CdMoO6P (space group P21/c, no. 14) was studied in r2SCAN+rVV10, where its formation energy equals -2.2 eV/atom.